compound, symmetry, case, functional, remark, result
"lone Mo adatom on the Ag-alloyed Cu(100) surface, with Ag in 25% of top-layer sites", -, -, r²SCAN+rVV10, "this method missed its lab check on metal adatoms; the added element's arrangement is assumed; one such structure, met by chance", "adsorption energy of the atom from vacuum, after it has incorporated into or reconstructed the surface -3.143 eV"
"HBr on θ-TaN(0001), clean Ta-terminated slab", -, "undissociated, 1.12 molecules/nm²", r²SCAN+rVV10, "the surface is metastable, as it has a lower form; at best metastable, as a reacted form is lower in r2SCAN+rVV10", deformation energy of the surface 0.05 eV; E_def(adsorbate) 0.03 eV; ΔE_int of the deformed adsorbate and slab -0.60 eV; nonlocal dispersion contribution to the adsorption energy -0.21 eV; ΔZPE of adsorption 0.02 eV; largest harmonic wavenumber of the adsorbed species 2162 1/cm
CCHCHCHCHCH ring adsorbed on Ir(211), -, -, rev-vdW-DF2, -, minimum adsorbate–surface C–Ir distance 2.01 angstrom; maximum C-C bond length within the adsorbate 1.47 angstrom
amorphous In-Ga-Zn oxide (In:Ga:Zn = 2:2:1), -, "Ga atom (bonded to 4 O at 1.78 to 1.90 Å), defect-free, quenched sample 7", LAK on r²SCAN geometries, such values missed their lab check; a learned potential made the glass, quadrupole interaction constant C_Q of the ⁷¹Ga nucleus -20.0 MHz
"NH2/NH3-terminated GaN(0001) (3:1 ratio, all surface Ga atoms capped)", -, "band of the torsion of NH2 bonded to Ga (the 4th highest in wavenumber of 4 such; 2 modes per cell), 1.0 nm² per periodic cell", r²SCAN+rVV10, "the slab has an unscreened polarization field; less sure, as it couples to atoms that were held", mean harmonic wavenumber weighted by IR intensity 359 1/cm
C2H2 adsorbed on the (010) surface of NiSi with mixed Ni/Si termination (lattice parameters b < a < c), -, -, rev-vdW-DF2, this method missed its lab check on binding energies, "ΔG of adsorption at 200 °C and a pressure of 10 Pa, harmonic adsorbate model -1.47 eV; ΔG of adsorption at 300 °C and a pressure of 10 Pa, harmonic adsorbate model -1.21 eV; ΔG of adsorption at 400 °C and a pressure of 10 Pa, harmonic adsorbate model -0.95 eV"
"bare, unpassivated (110) NiAl", -, "Si atom (bonded to H and N, and to 2 Ni of the surface) of intact adsorbed SiH3(NMe2), adsorbed at an areal density of 1.08/nm²", RPBE ΔSCF on r²SCAN+rVV10 geometries, "its lab check passed, but had no case like this", "Si 2p3/2 binding energy (referenced to the Fermi level, calibrated to one measured line) 100.69 eV"
gaseous SiHBr2, -, name: dibromosilyl radical, ωB97M-V//ωB97X-D3(BJ), -, adiabatic ionisation energy 7.55 eV
an isolated pair of neutral He and Re atoms, -, "lowest electronic state found, relative to the separate atoms", scalar-relativistic ωB97M-V, "not checked against measurements; lacks spin-orbit coupling, which matters here", interaction energy at a separation of 3.25 Å 0.031 eV
"methylated amorphous SiO2 as a model for SiOCH, with 2.8 Si–CH3 nm⁻² and 1.4 OH nm⁻²", -, "reaction O-H* + Ru(cymene)(chd) → O-Ru(cymene)(chd·H)* (Ru(cymene)(chd) = (1,3-cyclohexadiene)(p-cymene)ruthenium) at a full inhibitor layer of acetic acid (bound by AcOH + OH* → C2H3O2* + H2O; 0.7 per nm²), 1.45 nm² slab cell, gas phase at 10 Pa", transition-state theory on optB88-vdW//r²SCAN+rVV10, "not checked against measurements; from a constrained structure, not a true saddle; one patch of a glass that a learned potential made; the slab may have a lower form; with estimated vibrations", "Arrhenius activation energy Ea with the adsorbed state as initial state, T = 250 °C 1.83 eV; log10 of the rate constant from the adsorbed state in s⁻¹ at 250 °C -5.8; log10 of the backward rate constant (s⁻¹) at 250 °C 0.2; log10 of the gross forward rate per site in s⁻¹ at 250 °C, not corrected for the reverse reaction -11.5"
the gas-phase dissociative electron attachment e⁻ + AsI → As⁻ + I, -, -, ωB97M-V//ωB97X-D3(BJ), not checked against measurements, minimum energy thermochemically required for the reaction at 0 K 1.20 eV
a free-standing (011) film of 8 cation layers cut from monoclinic (P21/c) Hf0.5Zr0.5O2, -, "Hf and Zr in alternate planes, in-plane lattice relaxed, with areas as cut, bare", one-shot HSE06 on r²SCAN+rVV10 orbitals and geometries, this method missed its lab check; the k-mesh can miss a band edge, "IP (bulk VBM, average of both sides) 7.16 eV"
"Ti-doped m-Hf0.5Zr0.5O2 (P21/c), 6.25 cat% Ti", -, "lattice-matched to the polar phase's (111) plane under -2% biaxial strain, own minimum-energy orientation, cation disorder from a single Hf15Zr15Ti2O64 SQS", r²SCAN+rVV10, the monoclinic phase is strongly distorted, effective coordination number (ECN) of Ti 5.2; average bond length lav of Ti 1.953 angstrom; effective coordination number (ECN) of Hf 6.4; average bond length lav of Hf 2.110 angstrom; effective coordination number (ECN) of Zr 6.3; average bond length lav of Zr 2.117 angstrom
In2O3 in its bulk form, Ia-3, etch reaction 1/2 In2O3(s) + 3 HCl(g) + N2H4(g) → InCl3(N2H4)(g) + 1.5 H2O(g), RPBE//r²SCAN+rVV10, only r2SCAN+rVV10 has a lab check's verdict; the last uptake includes an O atom's return to its site, energy of the overall reaction per atom removed -2.15 eV
gas-phase reaction SiCl2(OH)2 → SiCl2(OH) + OH, -, -, a collision-limit estimate on r²SCAN-D4//PBE0-D3(BJ), not checked against measurements, upper-limit estimate of log10(k∞ / s⁻¹) at T = 200 °C -39.2; upper-limit estimate of log10(k∞ / s⁻¹) at T = 300 °C -29.1; upper-limit estimate of log10(k∞ / s⁻¹) at T = 400 °C -22.0
interstitial Rh in amorphous W2C, -, "relaxed from the largest voids, site-averaged", r²SCAN, a learned potential made the glass, Bader partial charge of rhodium at the transition state of the lowest-activation-energy hop -0.40 e; Bader atomic volume of Rh at the saddle point of the lowest-barrier jump 15.4 Å3; magnetic moment of Rh at the saddle point of the jump with the lowest migration barrier 0.0 μ_B; Rh nearest-neighbor distance in the transition state of the easiest hop 2.09 angstrom